diffusion of the As interstitial or interstitialcy along the Σ19 (331)[1-10] symmetric tilt grain boundary in diamond-cubic Si, charge 0
functional: DD-PBE0
remark: not checked against measurements
ΔE_seg (reference: same defect in bulk Si, < 0 favors segregation): -1.83 eV